Compound	Space group	Case	Functional	Calculated smallest direct gap [eV]
Mg2HgZn5Se8	P3m1	-1.5% uniaxial strain along [11-20]	vdW-DF-cx	0.631